formula; symmetry; case; method; remark; result
CsCd4As3(101) slab; P4/mmm, tetragonal; a half-occupied layer of Cs termination above Cd; r2SCAN+rVV10; -; displacement of surface cesium atoms away from the middle of the slab -0.21 Å
alpha-quartz SiO2; P3221; Mg on Si's site next to a vacancy of O; HSE06 hybrid DFT; the host may rearrange around Mg_Si(0); binding energy E_b (neutral pair from neutral constituents, positive = bound) 5.62 eV
2H-WSe2; -; Ti atom occupying a W lattice site (Ti_W); HSE06 hybrid DFT; -; "E(0/-) - E_VBM 0.18 eV; E_CBM - E(0/-) 1.27 eV; E(-/2-) - E_VBM 0.65 eV; E_CBM - E(-/2-) 0.80 eV"
B4 ZnO; -; complex of a Li atom occupying a Zn lattice site and a Na atom occupying a Zn lattice site (Li_Zn–Na_Zn); PBE0; "a level of Li_Zn–Na_Zn(0) may be missing; at or just beyond a band edge in HSE06"; "E(0/-) - E_VBM 0.35 eV; E_CBM - E(0/-) 2.86 eV"
Ag2CuPS4; I-4; -; r2SCAN meta-GGA; -; calculated minimum vertical gap between the valence and conduction bands 1.61 eV
K2Cu3(SeO3)4(01-1) slab; P-1, triclinic; O termination above Se; r2SCAN meta-GGA; -; calculated E_g,surf 1.16 eV
β-ZnP2; P2_1/c, monoclinic; O atom occupying a P lattice site (O_P), crystallographic site 4e, x/a = 0.08, y/b = 0.74, z/c = 0.89; DD-RSH-CAM; -; spectral width of the emission at T = 300 K (h⁺ capture, initial q = -1) 0.35 eV
CsI4; P21/c; (001) surface, ending in CsI over I, from the bulk band edges; r2SCAN+rVV10; -; electron affinity χ 3.60 eV
Cu5Sc5O13(100) slab; P1, triclinic; O termination above Sc, from the bulk band edges; HSE06 hybrid DFT; -; ionisation energy 6.79 eV
CaWON2(110) slab; Pmc2_1, orthorhombic; O termination above N; r2SCAN meta-GGA; -; γ_surf 0.92 J m⁻²
CuTh2(PO4)3; C2/c; (100) surface, ending in half a plane of O over P; r2SCAN meta-GGA; -; displacement of surface oxygen atoms away from the middle of the slab -0.84 Å
Dy2Be2GeO7; P-421m; (101) surface, ending in Dy over O, from the bulk band edges; HSE06 hybrid DFT; 4f levels left out; ionisation energy 7.52 eV
Ca3HfZr2N6; C2/m, monoclinic; Li atom occupying a Ca lattice site (Li_Ca), 2a site at (0, 0, 0); r2SCAN with HSE06 band edges; -; "E(0/-) - E_VBM 0.00 eV; E_CBM - E(0/-) 1.41 eV"
beta-Si3N4; P63/m; Na on Si's site; r2SCAN with HSE06 band edges; -; "number of unpaired spins in charge state +3 0.00; number of unpaired spins in charge state +1 0.00; number of unpaired spins in charge state 0 3; number of unpaired spins in charge state -1 2; number of unpaired spins in charge state -2 1; number of unpaired spins in charge state -3 0.00"
La3Ga4Al2(001) slab; C2/m, monoclinic; Ga termination above La; r2SCAN meta-GGA; -; directionally averaged tensile surface stress 0.5 N/m
Y4Ti3GeO14; R-3m, rhombohedral; H interstitial (H_i), growth conditions giving the lowest defect formation energy; r2SCAN with HSE06 band edges; -; "E_f(q = +1, E_F = E_VBM) -1.76 eV; E_f(q = -1, E_F = E_VBM) 5.25 eV"